Simulation summary

With PBEsol ΔSCF on r2SCAN+rVV10 geometries, we obtain for a Nb atom (in Cl2Nb; bonded to 2 Cl, and to 3 Si of the surface) of reacted NbCl5 (split into Cl2Nb (on Si) and 3 × Cl (on Si)) on bare Si(100), with buckled dimers (p(2×2)) (coverage 0.85 per nm²) (remark: not checked against measurements; other products may be lower; less sure, as electrons probably drifted into a level that the hole pulls down; less sure for a transition metal in a compound) a core-level Nb 3d5/2 binding-energy shift (relative to Nb bonded to 5 Cl in gaseous NbCl5) of -4.91 eV.